Computed values

At the r²SCAN molecular dynamics level, the recoil ejection of Al from the surface of uncovered NiAl(110) substrate (kick along the outward normal to the Al atom, which has 6 Al-Ni and 4 Al-Al bonds to the surface and is outermost, 0.92 nm² cell at 0 K, one trajectory after a recoil of 6.623 eV) shows a restoring force on Al at 7.91 fs of 1.41 eV/Å, a restoring force on Al at 16.28 fs of 2.05 eV/Å, a restoring force on Al at 23.92 fs of 2.13 eV/Å, a restoring force on Al at 34.25 fs of 1.69 eV/Å, a restoring force on Al at 46.12 fs of 1.29 eV/Å and a restoring force on Al at 57.36 fs of 1.12 eV/Å.